{"compound": "adsorbate-free α-Al2O3(0001)", "system": "band of the antisymmetric Si-C stretch of CH3 bonded to Si (mixed with the rock of CH3 bonded to Si; one mode per cell) at the reacting site after the step SiMe3Cl → SiMe3* + Cl*, simulation cell of 1.4 nm²", "method": "rev-vdW-DF2", "remark": "not checked against measurements; other bonds also changed, which the equation doesn't show; the product may have lower forms", "per-cell infrared absorption intensity for light polarized normal to the surface [km/mol]": 0.4}
{"compound": "bixbyite In2O3(111) fluorinated to 3.4 bridge-bonded F atoms nm⁻²", "system": "C atom (in C5HF6O2; bonded to O and 2 C; one of 2 alike) of reacted hexafluoroacetylacetone (enol) (split into C5HF6O2 (on In) and H (on O)), surface coverage 0.56 nm⁻²", "method": "r2SCAN ΔSCF on r2SCAN+rVV10 geometries", "remark": "not checked against measurements; other products may be lower", "initial-state part of the C 1s shift (relative to C bonded to O and 2 C in gaseous Hhfac, a mean over 2 such atoms) [eV]": 0.08}
{"compound": "amorphous In-Ga-Zn oxide (In:Ga:Zn = 3:2:1)", "system": "Zn atom (bonded to 4 O at 1.92 to 2.07 Å), defect-free, quenched sample 5", "method": "r²SCAN", "remark": "such values missed their lab check; a learned potential made the glass", "⁶⁷Zn quadrupolar coupling constant C_Q [MHz]": 22.8, "quadrupolar asymmetry parameter ηQ": 0.21}
{"compound": "anatase TiO2", "system": "substitutional Bi impurity at the Ti site (BiTi), 0 charge state, electron spin 1/2, approximately tetragonal (D2d) center", "method": "r2SCAN on HSE06 geometries", "remark": "this charge is never the stable one", "total net spin on bismuth atoms [electrons]": 0.20, "total net spin on oxygen atoms [electrons]": 0.63, "total net spin on titanium atoms [electrons]": 0.16}
{"compound": "uncovered (111) face of iridium", "system": "Si atom (bonded to 2 Cl, and to 3 Ir of the surface) of intact adsorbed SiCl2, surface coverage 0.98 nm⁻²", "method": "PBEsol ΔSCF on r2SCAN+rVV10 geometries", "remark": "not checked against measurements; at best metastable, as a reacted form is lower", "XPS chemical shift of Si 2p3/2 vs. Si bonded to 2 Cl in SiCl2(g) (adsorbate-free surface work function added) [eV]": -3.08}
{"compound": "amorphous InGaZnO_x (In/Ga/Zn molar ratio 1/3/6)", "system": "Ga atom (bonded to 4 O; 2.98 Å from the defect) at interstitial H (charge -1; as a hydroxyl; nearest metals Zn at 2.3 Å, Zn at 2.3 Å, Zn at 2.6 Å, Zn at 2.7 Å and In at 2.8 Å)", "method": "LAK on r2SCAN geometries", "remark": "such values missed their lab check; a learned potential made the glass; metals trap two of the electrons, and in HSE06 such forms are almost never as stable as charge +1", "⁷¹Ga quadrupolar coupling constant C_Q [MHz]": -13.6}
{"compound": "Cu2Al3", "space_group": "P-3m1", "system": "free-standing [0001] nanowire (d = 1.22 nm), modeled as a periodic Al24Cu16 cell of 40 atoms", "method": "RPBE on rescaled r2SCAN geometries", "density of states at the Fermi level [states/(eV atom)]": 0.465}
{"compound": "amorphous InGaZnO_x (In/Ga/Zn molar ratio 2/1/2)", "system": "O atom (bonded to 3 In and 1 Zn at 1.99 to 2.26 Å), pristine structure from quench run 6", "method": "HSE06 on r2SCAN geometries", "remark": "such values missed their lab check; a learned potential made the glass", "oxygen-17 quadrupolar coupling C_Q [MHz]": -2.62}
{"compound": "zinc-blende Si0.5Ge0.5", "system": "substitutional Cu impurity at the Si site (CuSi), alloy with ordered site occupancy, spin-only moment 0 μ_B at charge state -1, 1 μ_B at charge state -2", "method": "HSE06", "remark": "the spin is unsure", "mass-weighted structural difference ΔQ = (Σ mi ΔR_i²)^½ between charge states -1 and -2 [amu^½ Å]": 1.76, "max. atomic displacement, -1/-2 [Å]": 0.07}
{"compound": "cubic InP", "space_group": "F-43m", "system": "In-on-P antisite defect (InP), net magnetization 3 μB (q = +1), 2 μB (q = 0)", "method": "HISS", "remark": "from an extrapolated curve; such barriers missed their lab check, and real ones can be far lower", "electron capture barrier Eb (classical, CCD, initial charge state q = +1) [eV]": 0.26}
{"compound": "the reaction acac* + O* → CH3C(O)CHC(CH2)O* + OH* on Rh(100)", "system": "acac: acetylacetonate", "method": "harmonic transition-state theory on rev-vdW-DF2", "remark": "this method missed its lab check on barriers", "log10 k_fwd (s⁻¹ per site, unit coverages) at 200 °C": 4.3, "log10 k_fwd (s⁻¹ per site, unit coverages) at 300 °C": 5.6, "log10 k_fwd (s⁻¹ per site, unit coverages) at 400 °C": 6.6, "300 °C reverse rate constant per site at unit coverages, log10(k/s⁻¹)": 3.1}
{"compound": "clean NiSi(010) (Pnma setting, b the shortest axis)", "system": "C atom (bonded to 3 C and Ru) of intact adsorbed Ru(EtCp)2, surface coverage 0.44 nm⁻²", "method": "r2SCAN+rVV10", "remark": "the thin slab distorts; the surface is metastable, as it has a lower form; partly dissociated, with a bond stretched by over 18%", "smallest bond length d(C–C) [Å]": 1.42, "max. C-C bond distance [Å]": 1.49, "internuclear distance of the carbon-ruthenium bond [Å]": 2.30, "Δz above the uppermost heavy atom of the adsorbate-free surface [Å]": 3.3}
{"compound": "Pt2Al3", "space_group": "P-3m1", "system": "free-standing 2.08 nm thick (0001) film, 20 atomic layers, both faces Al-terminated and cut 0.97 Å above the next Pt layer", "method": "PBEsol on rescaled r2SCAN geometries", "remark": "this method missed its lab check on elements' work functions", "Φ [eV]": 4.29}
{"compound": "m-ZrO2", "system": "complex of a substitutional Mg impurity at the Zr site and a H interstitial (Mg_Zr–H_i), charge 0, spin 1/2, about C1 symmetry, nucleus: O with 1 Mg at 2.12 Å and 3 Zr at 2.15 to 2.26 Å, 2.61 Å from the atom with the most spin", "method": "DD-PBE0 on HSE06 geometries", "remark": "this charge is never the stable one; the sign means little, as η is near 1", "¹⁷O NQCC [MHz]": -0.78}
{"compound": "bixbyite Y2O3(111) fluorinated to 3.1 bridge-bonded F atoms nm⁻²", "system": "C atom (in C5HF6O2; bonded to H and 2 C) of reacted hexafluoroacetylacetone (enol) (split into C5HF6O2 (on Y) and H (on O)), surface coverage 0.52 nm⁻²", "method": "r2SCAN ΔSCF on r2SCAN+rVV10 geometries", "remark": "its lab check passed, but had no case like this; other products may be lower; less sure, as electrons probably drifted into a level that the hole pulls down", "C 1s binding energy (referenced to the vacuum level of the adsorbate-free surface, calibrated to one measured line) [eV]": 289.94}
{"compound": "amorphous Ga-Zn-O with Ga:Zn = 1:1", "system": "O atom (neighbours Ga at 1.85 Å (which has 4 O), Ga at 2.00 Å (6 O), Zn at 2.04 Å (4 O), Zn at 2.18 Å (3 O); 2.87 Å from the defect) at an O vacancy (charge 0; the missing O was bonded to 1 Ga and 2 Zn; nearest metals Zn at 1.4 Å, Ga at 1.7 Å, Zn at 1.9 Å, Ga at 3.1 Å and Ga at 3.4 Å), broadening of 1 eV, energy axis shifted so the ZnO peak matches experiment", "method": "r2SCAN with a full core hole", "remark": "not checked against measurements; a learned potential made the glass", "O K-edge XANES peak height (absolute cross section, peak 1 of 2) [Mb]": 1.19, "cross section at the 2nd of 2 maxima in the O K-edge NEXAFS [Mb]": 0.90}
{"compound": "breaking of the Si-O bond in a cluster model of SiO2, Si(OSiH3)(OH)2-OSiH3, on reaction with F⁻ in the aqueous phase", "system": "associative attack at 1 molar etchant, with 6 more water molecules included explicitly", "method": "PBE0-D3(BJ)/SMD//B3LYP-D4", "remark": "this method missed its lab check", "activation free energy at 25 °C (largest rise from the reactants or any earlier minimum) [kJ/mol]": 59.4, "base-10 logarithm of the per-bond Eyring rate in s⁻¹ at 25 °C and an etchant concentration of 1 mol L⁻¹": 2.4}
{"compound": "bare hexagonal La2O3(0001)", "system": "ordered monolayer of the thiol C18H38S (R-SH → RS* + H*, R = octadecyl, H* on a surface anion), 2.99 molecules per nm², 2 per cell", "method": "rev-vdW-DF2", "remark": "this kind of calculation missed its lab check; such changes were mostly too negative; includes a rearrangement of the surface", "work function change upon coating (vacuum level shift, no band bending) [eV]": -0.28}
{"compound": "inward N transport at the spin-polarized, ferromagnetic Co(0001) surface", "system": "θ_N = 10.5 nm⁻² (5 atoms/cell), least-bound atom, IS: lowest subsurface minimum at depth ≤ 2.15 Å, FS: lowest minimum at depth 2.15–4.3 Å, rest of the adlayer still adsorbed", "method": "RPBE + harmonic transition-state theory on rescaled rev-vdW-DF2 geometries and vibrations", "remark": "not checked against measurements; metastable, as a structure with another adatom moved lies lower", "decimal logarithm of the rate constant k in reciprocal seconds at 200 °C": 0.0, "decimal logarithm of the rate constant k in reciprocal seconds at 300 °C": 2.3, "decimal logarithm of the rate constant k in reciprocal seconds at 400 °C": 3.9}
{"compound": "free-standing (010) slab of polar orthorhombic (Pca21) HfO2 with 6 cation layers", "system": "polar axis along c, 4 H2O adsorbed on each surface per 26 Å² cell", "method": "HSE06 on r2SCAN+rVV10 geometries", "remark": "the same calculation in r2SCAN+rVV10 missed its lab check; the bare film is only metastable", "binding energy per adsorbed H2O relative to the pristine film (negative for favorable binding) [eV]": -1.070}
{"compound": "Sn on 1L 1T-HfS2 (one adsorbed atom)", "method": "r2SCAN+rVV10", "remark": "may depend on the cell and k-mesh", "minimum adatom–S distance in the ground-state adsorption geometry [Å]": 2.61, "height above the topmost atom of the clean surface at the most stable adsorption site [Å]": 1.59, "atoms-in-molecules (AIM) charge at the lowest-energy site [e]": 1.10, "adatom spin moment magnitude (Hirshfeld) at the preferred adsorption site [μB]": 0.02}
{"compound": "wurtzite Zn0.67Mg0.33O(0001) capacitor with Ru(0001) electrodes under short-circuit boundary conditions", "system": "8 cation monolayers, zigzag-chain minority-cation order, hcp Ru epitaxially strained to the film, abrupt interfaces, single-domain state", "method": "LDA on r2SCAN+rVV10 geometries", "remark": "the same calculation in r2SCAN+rVV10 missed its lab check; a band edge is near the Fermi level in r2SCAN+rVV10, so carriers may spill into the film; includes any change in the interface's bonding", "switching-induced shift of the electron injection barrier (P away from minus toward the electrode) [eV]": -0.95}
{"compound": "clean Cu(110) single-crystal surface", "system": "ordered monolayer of the amine C6H7N (R-NH2 → RNH2*, R = phenyl), molecular coverage 3.72 nm⁻², 1 per periodic cell", "method": "optB88-vdW on rev-vdW-DF2 geometries", "remark": "not checked against measurements; noisy by about 0.05 eV", "substrate work function before coating [eV]": 4.75}
{"compound": "GaAlAs2 (P-4m2) with Be on 12.5% of the Al sites (1.4×10²¹ cm⁻³)", "system": "ordered alloy, periodic array of neutral dopants, at the undoped r2SCAN lattice, no spin-orbit coupling", "method": "TASK on r2SCAN geometries", "remark": "not checked against measurements", "shift of the valence band maximum on doping, referenced to the host atomic cores [eV]": 0.150, "unfolded spectral weight of the valence band maximum [%]": 99, "Be character at the top of the valence band [%]": 1.2, "energy shift of the bottom of the conduction band on doping, with the cores of the host atoms lined up [eV]": 0.085, "fraction of spectral weight preserved at the conduction band edge [%]": 100, "fraction of the conduction band edge state on beryllium [%]": 0.6}
{"compound": "NbSi2", "space_group": "P6222", "system": "substitutional Co impurity at the Nb site (CoNb)", "method": "PBEsol on r2SCAN geometries", "remark": "not checked against measurements", "heat of solution of cobalt (references: bulk Co and bulk Nb) [eV]": 2.03}
{"compound": "amorphous In-Ga-O with In:Ga = 3:1", "system": "O atom (bonded to 4 Ga at 1.88 to 2.28 Å), pristine structure from quench run 6", "method": "HSE06 on r2SCAN geometries", "remark": "such values missed their lab check; a learned potential made the glass", "oxygen-17 quadrupolar coupling C_Q [MHz]": 1.28}
{"compound": "O vacancy with added OH near the interface of SiO2 on Si(001) (model 2)", "system": "Si side of interface 1, d = 0.8 Å", "method": "r²SCAN", "remark": "one site in one model; one charge is only metastable; a lower structure may be missing; the same calculation in HSE06 missed its lab check", "+1/0 CTL with respect to the VBM of Si [eV]": 0.99, "+1/-1 CTL with respect to the VBM of Si [eV]": 0.84}
{"compound": "thermal ALD of TiSi onto the Si-terminated TiSi(210) substrate (b < c < a axis convention) with a Ti(C6H6)2 → Si2Cl6 → H2 cycle", "system": "doses: 10 Pa for 2 s then 100 Pa for 10 s then 100 Pa for 10 s, with 5 s purges", "method": "a mean-field microkinetic model on rev-vdW-DF2 (worse than guessing on published processes)", "remark": "this model missed its lab check; the model has no sink for the precursor's carbon, so any that stays limits growth; some by-products' volatility is assumed; self-limited growth, with solid TiC favoured", "net Si deposition per ALD cycle at 400 °C [atoms/nm²]": 0.16, "net Ti deposition per ALD cycle at 400 °C [atoms/nm²]": 0.19}
{"compound": "amorphous In-Zn oxide (In:Zn = 1:2)", "system": "Zn atom (neighbours O at 1.94, 1.97, 2.08 and 2.22 Å; H at 1.75 Å; nearest metal Zn at 2.81 Å; 1.75 Å from the defect) at interstitial H (charge -1; as H on metal; nearest metals Zn at 1.8 Å, In at 2.0 Å, In at 2.1 Å, Zn at 2.9 Å and Zn at 2.9 Å)", "method": "HSE06 on r2SCAN geometries", "remark": "such values missed their lab check; a learned potential made the glass; usually not the lowest form at this charge; includes a lasting rearrangement of the glass; the sign means little, as η is near 1", "⁶⁷Zn quadrupolar coupling constant C_Q [MHz]": -14.2, "quadrupolar asymmetry parameter ηQ": 0.89}
{"compound": "low-density amorphous structure of InGaZnO4 at 5.24 grams per cubic centimetre", "system": "In atom (bonded to 6 O; to 7 O without the defect; 2.47 Å from the defect) at an O vacancy (charge +2; the missing O was bonded to 1 In, 1 Ga and 1 Zn; nearest metals Ga at 2.4 Å, In at 2.5 Å, Zn at 2.6 Å, Ga at 2.8 Å and Zn at 3.3 Å)", "method": "LAK on r2SCAN geometries", "remark": "such values missed their lab check, which had only other elements; a learned potential made the glass", "¹¹⁵In nuclear quadrupole coupling constant (C_Q) [MHz]": 236}
{"compound": "unsupported (101) thin film of I41/amd anatase TiO2 with a thickness of 6 metal-atom layers", "system": "2×1 in-plane supercell, bare slab, 1 Ta replacing Ti plus 1 N replacing O in a 39 Å² cell, dopants in the film's middle layers", "method": "one-shot HSE06 on r2SCAN+rVV10 orbitals and geometries", "remark": "not checked against measurements", "solution energy (taking up monoclinic TaON and giving off rutile TiO2) [eV per Ta]": 0.495}
{"compound": "amorphous In-Ga-O with In:Ga = 2:1", "system": "In atom (bonded to 6 O; to 5 O without the defect; 2.54 Å from the defect) at an O vacancy (charge +2; the missing O was bonded to 3 In; nearest metals In at 1.8 Å, In at 2.1 Å, In at 2.5 Å, In at 3.3 Å and Ga at 3.3 Å)", "method": "r²SCAN", "remark": "not checked against measurements; a learned potential made the glass; includes a lasting rearrangement of the glass; without the cell's charged background, about 0.2 eV higher per unit of positive charge; with the core hole its sign may differ", "initial-state ΔBE(In 1s) vs. the In mean in the defect-free film [eV]": 0.14, "defect-induced initial-state shift in the In 1s binding energy of the same atom [eV]": -0.18}